Q: What does DFT-r2SCAN give for the (010) facet of CrB-type IrTh?
A: The surface energy is 1.11 J/m2.

Task: estimate the DFT-r2SCAN result for the (120) facet of AlMg2AgSe4 (space group Pmn2_1).
Answer: surface energy 0.43 J/m2

Task: estimate the DFT-r2SCAN result for PdNa2O2 (space group Immm).
Answer: net magnetic moment 0.00 μB/atom

Task: estimate the DFT-r2SCAN result for SnNiScLi (space group F-43m).
Answer: net magnetic moment 0.00 μB/atom

Q: What does DFT-HSE06 give for Be2GeSiN4 (space group I-4)?
A: The calculated least direct gap is 4.83 eV, the density is 4.17 g/cm³ and the energy above competing phases is 8 meV/atom.

Q: What does DFT-r2SCAN give for Pd24AgSr7O32 (space group Im-3)?
A: The net magnetic moment is 0.00 μB/atom.

Q: What does DFT-r2SCAN give for the (100) facet of Be2ZnS3 (space group Fdd2)?
A: The ionization energy is 6.62 eV.

Q: What does DFT-r2SCAN give for CaBi4O8 (space group P-1)?
A: The formation energy is -1.40 eV/atom.

Q: What does a learned potential, on slabs that it relaxed and DFT didn't give for SnGaO2 (space group R-3m)?
A: The mean surface energy of the equilibrium shape, from slabs that a learned potential relaxed and DFT didn't is 0.641 J/m², the share of the equilibrium shape on its main form of face, from slabs that a learned potential relaxed and DFT didn't is 66 %, the flatness of the equilibrium shape, from slabs that a learned potential relaxed and DFT didn't is 1.16, the elongation of the equilibrium shape, from slabs that a learned potential relaxed and DFT didn't is 1 and the sphericity of the equilibrium shape, from slabs that a learned potential relaxed and DFT didn't is 0.88.

Task: estimate the DFT-r2SCAN result for interstitial H in LaMg4Ge2 (space group P42/mnm).
Answer: change of the cell's net moment with one H atom added 0.00 μB

Task: estimate the DFT-r2SCAN result for the (10-1) facet of Th3CoTe2 (space group C2/m) (spin-restricted).
Answer: surface energy 0.79 J/m2

Task: estimate the DFT-r2SCAN result for the (105) facet of Au2Cu3 (space group I4/mmm).
Answer: surface energy 1.29 J/m2
In the lab, Cu0.6Au0.4 (alloy) shows a mean surface energy of 0.93 J/m² (1123 K).